DFT results

| Compound | Symmetry | Theory | Computed bandgap [eV] |
|---|---|---|---|
| scheelite-type CaZnF$_{4}$ | - | r2SCAN+rVV10 | 6.03 |
| MgBe2As2 | P-3m1 | hybrid DFT (HSE06) | 0.98 |
| Na$_{2}$PdPt$_{2}$Se$_{4}$ | Fmmm, no. 69 | r2SCAN+rVV10 | 0.12 |
| Ba$_{3}$TiO$_{5}$ | I4/mcm, no. 140 | hybrid DFT (HSE06) | 4.13 |